According to r2SCAN, polar orthorhombic (Pca21) Hf0.5Zr0.5O2 with C on 1.56% of the anion sites and compensating vacancies on 1.56% of the O sites (stress-free, one quasi-random Hf16Zr16CO62 cell, single domain, axis 1 the long one and 3 along the polarization as counted from fluorite) (remark: not checked against measurements) has an elastic constant C44 of 83 GPa, an elastic constant C55 of 77 GPa and an elastic constant C66 of 111 GPa.